Q: What does transition-state theory with Eckart tunneling on ωB97M-V//ωB97X-D3(BJ) give for the gas-phase oxidative addition Pt(CH3)2(cod) + H2S → PtH(CH3)2(cod)(SH) (cod: 1,5-cyclooctadiene) (remark: this method missed its lab check on rates; part of the path wasn't followed, so the barrier may be higher; may be far slower at low pressure)?
A: The log10 of the high-pressure-limit rate constant (cm³ molecule⁻¹ s⁻¹) at 100 °C is -27.2, the log10 of the high-pressure-limit rate constant (cm³ molecule⁻¹ s⁻¹) at 200 °C is -24.3, the log10 of the high-pressure-limit rate constant (cm³ molecule⁻¹ s⁻¹) at 300 °C is -22.4 and the log10 of the high-pressure-limit rate constant (cm³ molecule⁻¹ s⁻¹) at 400 °C is -21.1.

Task: estimate the transition-state theory with Eckart tunneling on r2SCAN-D4//ωB97X-D3(BJ) result for the gas-phase ligand exchange RhH(CO)4 + Ga(CH3)3 → Rh(CH3)(CO)4 + GaH(CH3)2 (remark: not checked against measurements; a far lower saddle may exist).
Answer: log10 of the high-pressure-limit rate constant (cm³ molecule⁻¹ s⁻¹) at 100 °C -39.7, log10 of the high-pressure-limit rate constant (cm³ molecule⁻¹ s⁻¹) at 200 °C -34.5, log10 of the high-pressure-limit rate constant (cm³ molecule⁻¹ s⁻¹) at 300 °C -31.1 and log10 of the high-pressure-limit rate constant (cm³ molecule⁻¹ s⁻¹) at 400 °C -28.6

Task: estimate the transition-state theory with Eckart tunneling on PW6B95-D3(BJ)//ωB97X-D3(BJ) result for BBr₃ + (CH₃)₂NNH₂ → BBr₂NHN(CH₃)₂ + HBr (gas-phase protonolysis) (remark: the same calculation in ωB97M-V missed its lab check on rates; overstated, as the saddle lies below the reactants).
Answer: log10 of the high-pressure-limit rate constant (cm³ molecule⁻¹ s⁻¹) at 100 °C -14.9, log10 of the high-pressure-limit rate constant (cm³ molecule⁻¹ s⁻¹) at 200 °C -15.0, log10 of the high-pressure-limit rate constant (cm³ molecule⁻¹ s⁻¹) at 300 °C -15.0 and log10 of the high-pressure-limit rate constant (cm³ molecule⁻¹ s⁻¹) at 400 °C -15.1

Task: estimate the transition-state theory with Eckart tunneling on ωB97M-V//ωB97X-D3(BJ) result for BCl(OCH₃)₂ + CH₃OH → B(OCH₃)₃ + HCl (gas-phase protonolysis) (remark: this method missed its lab check on rates).
Answer: log10 of the high-pressure-limit rate constant (cm³ molecule⁻¹ s⁻¹) at 100 °C -18.4, log10 of the high-pressure-limit rate constant (cm³ molecule⁻¹ s⁻¹) at 200 °C -17.7, log10 of the high-pressure-limit rate constant (cm³ molecule⁻¹ s⁻¹) at 300 °C -17.1 and log10 of the high-pressure-limit rate constant (cm³ molecule⁻¹ s⁻¹) at 400 °C -16.8

Q: What does transition-state theory with Eckart tunneling on PBE0-D3(BJ)//ωB97X-D3(BJ) give for gas-phase abstraction from SiCl(CH₃)₃ by CF₃ to form SiCl(CH₂)(CH₃)₂ and CHF₃?
A: The log10 of the high-pressure-limit rate constant (cm³ molecule⁻¹ s⁻¹) at 100 °C is -17.0, the log10 of the high-pressure-limit rate constant (cm³ molecule⁻¹ s⁻¹) at 200 °C is -16.5, the log10 of the high-pressure-limit rate constant (cm³ molecule⁻¹ s⁻¹) at 300 °C is -16.1 and the log10 of the high-pressure-limit rate constant (cm³ molecule⁻¹ s⁻¹) at 400 °C is -15.7.

Task: estimate the transition-state theory with Eckart tunneling on PW6B95-D3(BJ)//ωB97X-D3(BJ) result for the gas-phase ligand exchange MoH2Cp2 + Al(N(CH3)2)3 → MoH(N(CH3)2)Cp2 + AlH(N(CH3)2)2 (remark: not checked against measurements).
Answer: log10 of the high-pressure-limit rate constant (cm³ molecule⁻¹ s⁻¹) at 100 °C -28.8, log10 of the high-pressure-limit rate constant (cm³ molecule⁻¹ s⁻¹) at 200 °C -26.2, log10 of the high-pressure-limit rate constant (cm³ molecule⁻¹ s⁻¹) at 300 °C -24.5 and log10 of the high-pressure-limit rate constant (cm³ molecule⁻¹ s⁻¹) at 400 °C -23.3

Task: estimate the transition-state theory with Eckart tunneling on PBE0-D3(BJ)//ωB97X-D3(BJ) result for the gas-phase ligand exchange SiCl2(CH2CH3)2 + Zn(C2H5)2 → SiCl(CH2CH3)3 + Zn(C2H5)Cl (remark: not checked against measurements).
Answer: log10 of the high-pressure-limit rate constant (cm³ molecule⁻¹ s⁻¹) at 100 °C -31.7, log10 of the high-pressure-limit rate constant (cm³ molecule⁻¹ s⁻¹) at 200 °C -28.4, log10 of the high-pressure-limit rate constant (cm³ molecule⁻¹ s⁻¹) at 300 °C -26.3 and log10 of the high-pressure-limit rate constant (cm³ molecule⁻¹ s⁻¹) at 400 °C -24.7

Task: estimate the transition-state theory with Eckart tunneling on PBE0-D3(BJ)//ωB97X-D3(BJ) result for the gas-phase oxidative addition Rh(CH2CHCH2)(CO)2 + HBr → RhH(CH2CHCH2)Br(CO)2 (remark: the same calculation in ωB97M-V missed its lab check on rates; may be far slower at low pressure).
Answer: log10 of the high-pressure-limit rate constant (cm³ molecule⁻¹ s⁻¹) at 100 °C -19.3, log10 of the high-pressure-limit rate constant (cm³ molecule⁻¹ s⁻¹) at 200 °C -18.0, log10 of the high-pressure-limit rate constant (cm³ molecule⁻¹ s⁻¹) at 300 °C -17.2 and log10 of the high-pressure-limit rate constant (cm³ molecule⁻¹ s⁻¹) at 400 °C -16.6

Q: What does transition-state theory with Eckart tunneling on ωB97M-V//ωB97X-D3(BJ) (ωB97X-V for some structures) give for the gas-phase ligand-exchange reaction WF₆ + In(CH₃)₃ → W(CH₃)F₅ + In(CH₃)₂F (remark: not checked against measurements)?
A: The log10 of the high-pressure-limit rate constant (cm³ molecule⁻¹ s⁻¹) at 100 °C is -23.2, the log10 of the high-pressure-limit rate constant (cm³ molecule⁻¹ s⁻¹) at 200 °C is -21.5, the log10 of the high-pressure-limit rate constant (cm³ molecule⁻¹ s⁻¹) at 300 °C is -20.4 and the log10 of the high-pressure-limit rate constant (cm³ molecule⁻¹ s⁻¹) at 400 °C is -19.6.

Task: estimate the transition-state theory with Eckart tunneling on ωB97M-V//ωB97X-D3(BJ) result for the gas-phase ligand exchange Sc(MeCp)3 + AlCl3 → Sc(MeCp)2Cl + Al(MeCp)Cl2 (remark: not checked against measurements; in ωB97M-V at 300 °C it's limited by collisions, so only an upper bound; overstated, as the saddle lies below the reactants).
Answer: log10 of the high-pressure-limit rate constant (cm³ molecule⁻¹ s⁻¹) at 100 °C -9.6, log10 of the high-pressure-limit rate constant (cm³ molecule⁻¹ s⁻¹) at 200 °C -9.6, log10 of the high-pressure-limit rate constant (cm³ molecule⁻¹ s⁻¹) at 300 °C -9.6 and log10 of the high-pressure-limit rate constant (cm³ molecule⁻¹ s⁻¹) at 400 °C -9.9

Task: estimate the transition-state theory with Eckart tunneling on PBE0-D3(BJ)//ωB97X-D3(BJ) result for the gas-phase protolysis Pt(CH3)2CpCl + HCl → Pt(CH3)CpCl2 + CH4 (remark: the same calculation in ωB97M-V missed its lab check on rates).
Answer: log10 of the high-pressure-limit rate constant (cm³ molecule⁻¹ s⁻¹) at 100 °C -31.6, log10 of the high-pressure-limit rate constant (cm³ molecule⁻¹ s⁻¹) at 200 °C -27.6, log10 of the high-pressure-limit rate constant (cm³ molecule⁻¹ s⁻¹) at 300 °C -25.0 and log10 of the high-pressure-limit rate constant (cm³ molecule⁻¹ s⁻¹) at 400 °C -23.2

Task: estimate the transition-state theory with Eckart tunneling on r2SCAN-D4//ωB97X-D3(BJ) result for ReF₆ + H₂O₂ → Re(OOH)F₅ + HF (gas-phase protonolysis) (remark: the same calculation in ωB97M-V missed its lab check on rates; strong spin-orbit coupling is left out).
Answer: log10 of the high-pressure-limit rate constant (cm³ molecule⁻¹ s⁻¹) at 100 °C -20.0, log10 of the high-pressure-limit rate constant (cm³ molecule⁻¹ s⁻¹) at 200 °C -18.8, log10 of the high-pressure-limit rate constant (cm³ molecule⁻¹ s⁻¹) at 300 °C -17.9 and log10 of the high-pressure-limit rate constant (cm³ molecule⁻¹ s⁻¹) at 400 °C -17.3

Q: What does transition-state theory with Eckart tunneling on PW6B95-D3(BJ)//ωB97X-D3(BJ) give for the gas-phase protolysis Co(CH2CHCH2)(CO)3 + (CH3)2NNH2 → Co(CH3N(CH3)NH)(CO)3 + CH3CHCH2 (remark: the same calculation in ωB97M-V missed its lab check on rates)?
A: The log10 of the high-pressure-limit rate constant (cm³ molecule⁻¹ s⁻¹) at 100 °C is -28.8, the log10 of the high-pressure-limit rate constant (cm³ molecule⁻¹ s⁻¹) at 200 °C is -26.2, the log10 of the high-pressure-limit rate constant (cm³ molecule⁻¹ s⁻¹) at 300 °C is -24.5 and the log10 of the high-pressure-limit rate constant (cm³ molecule⁻¹ s⁻¹) at 400 °C is -23.2.

Q: What does transition-state theory with Eckart tunneling on PBE0-D3(BJ)//ωB97X-D3(BJ) give for the gas-phase ligand-exchange reaction TaBr₅ + BCl₃ → TaBr₄Cl + BBrCl₂ (remark: not checked against measurements)?
A: The log10 of the high-pressure-limit rate constant (cm³ molecule⁻¹ s⁻¹) at 100 °C is -16.3, the log10 of the high-pressure-limit rate constant (cm³ molecule⁻¹ s⁻¹) at 200 °C is -16.0, the log10 of the high-pressure-limit rate constant (cm³ molecule⁻¹ s⁻¹) at 300 °C is -15.8 and the log10 of the high-pressure-limit rate constant (cm³ molecule⁻¹ s⁻¹) at 400 °C is -15.7.

Q: What does transition-state theory with Eckart tunneling on ωB97M-V//ωB97X-D3(BJ) give for the gas-phase ligand-exchange reaction TaH₂F₃ + SiH₄ → TaH₃F₂ + SiH₃F (remark: not checked against measurements)?
A: The log10 of the high-pressure-limit rate constant (cm³ molecule⁻¹ s⁻¹) at 100 °C is -21.7, the log10 of the high-pressure-limit rate constant (cm³ molecule⁻¹ s⁻¹) at 200 °C is -19.9, the log10 of the high-pressure-limit rate constant (cm³ molecule⁻¹ s⁻¹) at 300 °C is -18.7 and the log10 of the high-pressure-limit rate constant (cm³ molecule⁻¹ s⁻¹) at 400 °C is -17.9.

Q: What does transition-state theory with Eckart tunneling on r2SCAN-D4//ωB97X-D3(BJ) give for the gas-phase protolysis Pt(CH3)2(cod) + CH3CH2OH → Pt(CH3CH2O)(CH3)(cod) + CH4 (cod: 1,5-cyclooctadiene) (remark: the same calculation in ωB97M-V missed its lab check on rates)?
A: The log10 of the high-pressure-limit rate constant (cm³ molecule⁻¹ s⁻¹) at 100 °C is -30.0, the log10 of the high-pressure-limit rate constant (cm³ molecule⁻¹ s⁻¹) at 200 °C is -27.1, the log10 of the high-pressure-limit rate constant (cm³ molecule⁻¹ s⁻¹) at 300 °C is -25.1 and the log10 of the high-pressure-limit rate constant (cm³ molecule⁻¹ s⁻¹) at 400 °C is -23.7.

Task: estimate the transition-state theory with Eckart tunneling on r2SCAN-D4//ωB97X-D3(BJ) result for the gas-phase oxidative addition Rh(hfac)(CO)2 + N2H4 → Rh(hfac)(NH2)2(CO)2 (hfac: hexafluoroacetylacetonate) (remark: the same calculation in ωB97M-V missed its lab check on rates; spin-contaminated; may be far slower at low pressure).
Answer: log10 of the high-pressure-limit rate constant (cm³ molecule⁻¹ s⁻¹) at 100 °C -34.9, log10 of the high-pressure-limit rate constant (cm³ molecule⁻¹ s⁻¹) at 200 °C -30.5, log10 of the high-pressure-limit rate constant (cm³ molecule⁻¹ s⁻¹) at 300 °C -27.6 and log10 of the high-pressure-limit rate constant (cm³ molecule⁻¹ s⁻¹) at 400 °C -25.6

Task: estimate the transition-state theory with Eckart tunneling on r2SCAN-D4//ωB97X-D3(BJ) result for TaBr₅ + CH₃SH → Ta(CH₃S)Br₄ + HBr (gas-phase protonolysis) (remark: the same calculation in ωB97M-V missed its lab check on rates).
Answer: log10 of the high-pressure-limit rate constant (cm³ molecule⁻¹ s⁻¹) at 100 °C -16.5, log10 of the high-pressure-limit rate constant (cm³ molecule⁻¹ s⁻¹) at 200 °C -16.1, log10 of the high-pressure-limit rate constant (cm³ molecule⁻¹ s⁻¹) at 300 °C -15.8 and log10 of the high-pressure-limit rate constant (cm³ molecule⁻¹ s⁻¹) at 400 °C -15.5

Task: estimate the transition-state theory with Eckart tunneling on PW6B95-D3(BJ)//ωB97X-D3(BJ) result for the gas-phase protolysis InHCl2 + H2 → InH2Cl + HCl (remark: the same calculation in ωB97M-V missed its lab check on rates).
Answer: log10 of the high-pressure-limit rate constant (cm³ molecule⁻¹ s⁻¹) at 100 °C -29.2, log10 of the high-pressure-limit rate constant (cm³ molecule⁻¹ s⁻¹) at 200 °C -25.5, log10 of the high-pressure-limit rate constant (cm³ molecule⁻¹ s⁻¹) at 300 °C -23.1 and log10 of the high-pressure-limit rate constant (cm³ molecule⁻¹ s⁻¹) at 400 °C -21.4

Q: What does transition-state theory with Eckart tunneling on r2SCAN-D4//ωB97X-D3(BJ) give for the formation of RhH(Me-amd)(SiHCl₂)(CO)₂ from Rh(Me-amd)(CO)₂ and SiH₂Cl₂ by gas-phase oxidative addition (Me-amd: N,N'-dimethylacetamidinate) (remark: the same calculation in ωB97M-V missed its lab check on rates; may be far slower at low pressure)?
A: The log10 of the high-pressure-limit rate constant (cm³ molecule⁻¹ s⁻¹) at 100 °C is -19.8, the log10 of the high-pressure-limit rate constant (cm³ molecule⁻¹ s⁻¹) at 200 °C is -18.9, the log10 of the high-pressure-limit rate constant (cm³ molecule⁻¹ s⁻¹) at 300 °C is -18.3 and the log10 of the high-pressure-limit rate constant (cm³ molecule⁻¹ s⁻¹) at 400 °C is -17.9.

Task: estimate the transition-state theory with Eckart tunneling on ωB97M-V//ωB97X-D3(BJ) result for Mo(NH₂)₂F₄ + NH₃ → Mo(NH₂)₃F₃ + HF (gas-phase protonolysis) (remark: this method missed its lab check on rates).
Answer: log10 of the high-pressure-limit rate constant (cm³ molecule⁻¹ s⁻¹) at 100 °C -21.5, log10 of the high-pressure-limit rate constant (cm³ molecule⁻¹ s⁻¹) at 200 °C -19.9, log10 of the high-pressure-limit rate constant (cm³ molecule⁻¹ s⁻¹) at 300 °C -18.8 and log10 of the high-pressure-limit rate constant (cm³ molecule⁻¹ s⁻¹) at 400 °C -18.0

Q: What does transition-state theory with Eckart tunneling on r2SCAN-D4//ωB97X-D3(BJ) give for the gas-phase protolysis Rh(EtCp)(cod) + HI → Rh(cod)I + EtCpH (EtCpH: 1-ethylcyclopentadiene, cod: 1,5-cyclooctadiene) (remark: the same calculation in ωB97M-V missed its lab check on rates)?
A: The log10 of the high-pressure-limit rate constant (cm³ molecule⁻¹ s⁻¹) at 100 °C is -16.6, the log10 of the high-pressure-limit rate constant (cm³ molecule⁻¹ s⁻¹) at 200 °C is -16.0, the log10 of the high-pressure-limit rate constant (cm³ molecule⁻¹ s⁻¹) at 300 °C is -15.6 and the log10 of the high-pressure-limit rate constant (cm³ molecule⁻¹ s⁻¹) at 400 °C is -15.3.

Task: estimate the transition-state theory with Eckart tunneling on PBE0-D3(BJ)//ωB97X-D3(BJ) result for the gas-phase addition WOF4 + SiCl(CH3)3 → W(Si(CH3)3(O))ClF4 (remark: not checked against measurements; may be far slower at low pressure).
Answer: log10 of the high-pressure-limit rate constant (cm³ molecule⁻¹ s⁻¹) at 100 °C -26.9, log10 of the high-pressure-limit rate constant (cm³ molecule⁻¹ s⁻¹) at 200 °C -24.5, log10 of the high-pressure-limit rate constant (cm³ molecule⁻¹ s⁻¹) at 300 °C -22.9 and log10 of the high-pressure-limit rate constant (cm³ molecule⁻¹ s⁻¹) at 400 °C -21.7

Task: estimate the transition-state theory with Eckart tunneling on PW6B95-D3(BJ)//ωB97X-D3(BJ) result for Ga(C₂H₅)₂Cl + HCl → Ga(C₂H₅)Cl₂ + C₂H₆ (gas-phase protonolysis) (remark: the same calculation in ωB97M-V missed its lab check on rates).
Answer: log10 of the high-pressure-limit rate constant (cm³ molecule⁻¹ s⁻¹) at 100 °C -18.0, log10 of the high-pressure-limit rate constant (cm³ molecule⁻¹ s⁻¹) at 200 °C -17.0, log10 of the high-pressure-limit rate constant (cm³ molecule⁻¹ s⁻¹) at 300 °C -16.4 and log10 of the high-pressure-limit rate constant (cm³ molecule⁻¹ s⁻¹) at 400 °C -15.8

Q: What does transition-state theory with Eckart tunneling on PW6B95-D3(BJ)//ωB97X-D3(BJ) give for the gas-phase protolysis Co(EtCp)2 + HI → Co(EtCp)I + EtCpH (EtCpH: 1-ethylcyclopentadiene) (remark: the same calculation in ωB97M-V missed its lab check on rates; needs a change of spin, so may be far slower)?
A: The decadic logarithm of the limiting high-pressure rate constant k∞ in cm³ molecule⁻¹ s⁻¹ at 100 °C on the quartet potential energy surface is -22.1, the decadic logarithm of the limiting high-pressure rate constant k∞ in cm³ molecule⁻¹ s⁻¹ at 200 °C on the quartet potential energy surface is -20.2, the decadic logarithm of the limiting high-pressure rate constant k∞ in cm³ molecule⁻¹ s⁻¹ at 300 °C on the quartet potential energy surface is -19.0 and the decadic logarithm of the limiting high-pressure rate constant k∞ in cm³ molecule⁻¹ s⁻¹ at 400 °C on the quartet potential energy surface is -18.1.

Q: What does transition-state theory with Eckart tunneling on PW6B95-D3(BJ)//ωB97X-D3(BJ) (ωB97X-V for some structures) give for RuCl₂(CO)₃ + CH₃OH → Ru(CH₃O)Cl(CO)₃ + HCl (gas-phase protonolysis) (remark: the same calculation in ωB97M-V missed its lab check on rates; the pair may be trapped as a complex)?
A: The log10 of the high-pressure-limit rate constant (cm³ molecule⁻¹ s⁻¹) at 100 °C is -18.9, the log10 of the high-pressure-limit rate constant (cm³ molecule⁻¹ s⁻¹) at 200 °C is -17.9, the log10 of the high-pressure-limit rate constant (cm³ molecule⁻¹ s⁻¹) at 300 °C is -17.2 and the log10 of the high-pressure-limit rate constant (cm³ molecule⁻¹ s⁻¹) at 400 °C is -16.7.

Q: What does transition-state theory with Eckart tunneling on PBE0-D3(BJ)//ωB97X-D3(BJ) give for the gas-phase protolysis VOCl3 + CH3CH(CH3)OH → VO(CH3CH(CH3)O)Cl2 + HCl (remark: the same calculation in ωB97M-V missed its lab check on rates)?
A: The log10 of the high-pressure-limit rate constant (cm³ molecule⁻¹ s⁻¹) at 100 °C is -18.6, the log10 of the high-pressure-limit rate constant (cm³ molecule⁻¹ s⁻¹) at 200 °C is -18.0, the log10 of the high-pressure-limit rate constant (cm³ molecule⁻¹ s⁻¹) at 300 °C is -17.5 and the log10 of the high-pressure-limit rate constant (cm³ molecule⁻¹ s⁻¹) at 400 °C is -17.1.

Q: What does transition-state theory with Eckart tunneling on PW6B95-D3(BJ)//ωB97X-D3(BJ) give for the gas-phase protolysis Sc(Me-amd)Cp2 + HCl → ScCp2Cl + HMe-amd (HMe-amd: N,N'-dimethylacetamidine, Me-amd: N,N'-dimethylacetamidinate) (remark: the same calculation in ωB97M-V missed its lab check on rates; overstated, as the saddle lies below the reactants)?
A: The log10 of the high-pressure-limit rate constant (cm³ molecule⁻¹ s⁻¹) at 100 °C is -13.9, the log10 of the high-pressure-limit rate constant (cm³ molecule⁻¹ s⁻¹) at 200 °C is -14.1, the log10 of the high-pressure-limit rate constant (cm³ molecule⁻¹ s⁻¹) at 300 °C is -14.3 and the log10 of the high-pressure-limit rate constant (cm³ molecule⁻¹ s⁻¹) at 400 °C is -14.3.

Task: estimate the transition-state theory with Eckart tunneling on r2SCAN-D4//ωB97X-D3(BJ) result for gas-phase abstraction from Sn(CH₃)₄ by OH to form Sn(CH₂)(CH₃)₃ and H₂O.
Answer: log10 of the high-pressure-limit rate constant (cm³ molecule⁻¹ s⁻¹) at 100 °C -9.3, log10 of the high-pressure-limit rate constant (cm³ molecule⁻¹ s⁻¹) at 200 °C -9.4, log10 of the high-pressure-limit rate constant (cm³ molecule⁻¹ s⁻¹) at 300 °C -9.7 and log10 of the high-pressure-limit rate constant (cm³ molecule⁻¹ s⁻¹) at 400 °C -9.9

Q: What does transition-state theory with Eckart tunneling on r2SCAN-D4//ωB97X-D3(BJ) give for the gas-phase ligand exchange NbBr5 + Al(N(CH3)2)3 → Nb(N(CH3)2)Br4 + Al(N(CH3)2)2Br (remark: not checked against measurements; in ωB97M-V at 300 °C it's limited by collisions, so only an upper bound; overstated, as the saddle lies below the reactants)?
A: The log10 of the high-pressure-limit rate constant (cm³ molecule⁻¹ s⁻¹) at 100 °C is -9.7, the log10 of the high-pressure-limit rate constant (cm³ molecule⁻¹ s⁻¹) at 200 °C is -9.7, the log10 of the high-pressure-limit rate constant (cm³ molecule⁻¹ s⁻¹) at 300 °C is -9.8 and the log10 of the high-pressure-limit rate constant (cm³ molecule⁻¹ s⁻¹) at 400 °C is -10.6.

Task: estimate the transition-state theory with Eckart tunneling on r2SCAN-D4//ωB97X-D3(BJ) result for the gas-phase protolysis WH2Br3 + H2 → WH3Br2 + HBr (remark: the same calculation in ωB97M-V missed its lab check on rates; strong spin-orbit coupling is left out).
Answer: log10 of the high-pressure-limit rate constant (cm³ molecule⁻¹ s⁻¹) at 100 °C -27.0, log10 of the high-pressure-limit rate constant (cm³ molecule⁻¹ s⁻¹) at 200 °C -23.8, log10 of the high-pressure-limit rate constant (cm³ molecule⁻¹ s⁻¹) at 300 °C -21.7 and log10 of the high-pressure-limit rate constant (cm³ molecule⁻¹ s⁻¹) at 400 °C -20.3

Q: What does transition-state theory with Eckart tunneling on PW6B95-D3(BJ)//ωB97X-D3(BJ) give for Rh(Me-amd)(CO)₂ + N₂H₄ → Rh(NH₂NH)(CO)₂ + HMe-amd (gas phase) (HMe-amd: N,N'-dimethylacetamidine, Me-amd: N,N'-dimethylacetamidinate) (remark: the same calculation in ωB97M-V missed its lab check on rates; overstated, as the saddle lies below the reactants)?
A: The log10 of the high-pressure-limit rate constant (cm³ molecule⁻¹ s⁻¹) at 100 °C is -13.9, the log10 of the high-pressure-limit rate constant (cm³ molecule⁻¹ s⁻¹) at 200 °C is -14.0, the log10 of the high-pressure-limit rate constant (cm³ molecule⁻¹ s⁻¹) at 300 °C is -14.1 and the log10 of the high-pressure-limit rate constant (cm³ molecule⁻¹ s⁻¹) at 400 °C is -14.2.